Calculated properties

When a free-standing (110) film of 8 cation layers cut from polar orthorhombic (Pca21) Hf0.5Zr0.5O2 (polar axis c, Hf and Zr in alternate planes, with 1 H2O taken up on each face per 37 Å² cell) is calculated with one-shot HSE06 on r²SCAN+rVV10 orbitals and geometries (remark: not checked against measurements; sensitive to the arrangement of H), the change in ionization potential relative to the bare film (from the bulk VBM, averaged over both surfaces) is 0.27 eV.